Formula, System, Method, Remark, "Mean cation q_Bader (cation layer 1 from the surface, two-face average) [e]", "Mean cation q_Bader (cation layer 2 from the surface, two-face average) [e]", "Mean cation q_Bader (cation layer 3 from the surface, two-face average) [e]", "Mean cation q_Bader (cation layer 4 from the surface, two-face average) [e]"
a free-standing (011) film of 8 cation layers cut from antipolar orthorhombic (Pbca) HfO2, "indexed on a 10.0 × 5.2 × 5.0 Å cell, with 3 H2O taken up on each face per 72 Å² cell", r2SCAN+rVV10, not checked against measurements, 2.64, 2.66, 2.66, 2.66